DFT results

amorphous SiO2 with 4.1 OH per nm², reaction Ru(acac)2(CO)2 → Ru(acac)2(CO)* + CO (Ru(acac)2(CO)2 = bis(acetylacetonato)dicarbonylruthenium) at a full inhibitor layer of acetic acid (bound by AcOH + OH* → C2H3O2* + H2O; 3.4 per nm²), 1.45 nm² cell by ωB97M-V//r²SCAN+rVV10 (remark: not checked against measurements; one patch of a glass that a learned potential made; the separated products may be too high; the slab has a lower form) => overall reaction energy, separated reactants to separated products 0.75 eV
oxidation of the Ge–Sn bond in the GeSn cluster model Ge(OH)₃-SnH₃ by HO₂⁻ in water, multistep oxidation in 1 M etchant with 3 extra explicit solvent waters by ωB97M-V/C-PCM//B3LYP-D4 (remark: this method missed its lab check) => reactant-complex free energy at 25 °C, referenced to the free reactants -3.9 kJ/mol, activation free energy from the separated reactants to the first transition state (Ge–O bond formation) at 25 °C 7.4 kJ/mol, ΔG(separated reactants → intermediate adduct) at 25 °C -12.2 kJ/mol, Gibbs energy of the second transition state relative to the separated reactants (Sn-O forms, Ge-Sn breaks, O-O breaks and 2 H transfers, 25 °C) 40.7 kJ/mol, G_rel of the product complex (25 °C, reference: infinitely separated reactants) -355.6 kJ/mol
gaseous Ge(OEt)3⁺, cation of: triethoxogermanium by ωB97M-V//ωB97X-D3(BJ) => ground-state 2S + 1 value 1
the reaction CHCHO* → C2H2* + O* on Ru(10-11) by harmonic transition-state theory on RPBE//rev-vdW-DF2 => log10 of the forward rate constant in s⁻¹ at 200 °C 7.0, log10 of the forward rate constant in s⁻¹ at 300 °C 8.1, log10 of the forward rate constant in s⁻¹ at 400 °C 8.8, base-10 logarithm of the per-site reverse rate constant in s⁻¹ at 300 °C and unit coverages -1.4
amorphous Al2O3 with 7.2 OH per nm², reaction O-H* + Ru(EtCp)2 → O-Ru(EtCp)* + EtCpH (Ru(EtCp)2 = bis(ethylcyclopentadienyl)ruthenium) at a full inhibitor layer of aniline (bound by aniline + OH* → C6H6N* + H2O; 4.5 per nm²), 1.11 nm² cell, gas at 10 Pa by transition-state theory on rev-vdW-DF2//r²SCAN+rVV10 (remark: not checked against measurements; from a constrained structure, not a true saddle; one patch of a glass that a learned potential made; the final products' energy is unknown; the slab has a lower form; with estimated vibrations) => log₁₀ of the net reaction rate per surface site (s⁻¹) at 150 °C, side reactions ignored -107.0, log₁₀ of the net reaction rate per surface site (s⁻¹) at 250 °C, side reactions ignored -87.0, log₁₀ of the net reaction rate per surface site (s⁻¹) at 350 °C, side reactions ignored -73.5
gas-phase SiH₂Cl₂ activation by RhH(CO)₃ through oxidative addition to yield RhH₂(SiHCl₂)(CO)₃ by ωB97X-D3(BJ) => Hirshfeld charge q_Rh in reactant 1 0.07 e, length of the reacting Si–H bond in the second reactant 1.47 Å, Mayer's bond order for the reacting silicon-hydrogen bond in the second-listed reactant 0.94, net atomic charge of Si in the second reactant from Hirshfeld analysis 0.35 e
transformation of CH₃C(O)OOH plus SiH(OH)₂(SiH₃) into CH₃COOH plus Si(OH)₃(SiH₃) under aqueous conditions, non-ionized species at 1 mol·L⁻¹ in pure water, solvent not modeled explicitly by ωB97M-V/SMD//B3LYP-D4 (remark: checked against only a few measurements) => ΔG at 25 °C -452.0 kJ/mol, electronic energy of reaction -461.5 kJ/mol
the reaction NiCp2* + H* → Ni(Cp)* + CpH* on Si-terminated NiSi2(111) by RPBE//rev-vdW-DF2 (remark: this method puts whole depositions too far uphill) => reaction energy at infinite separation of the adsorbed species -1.62 eV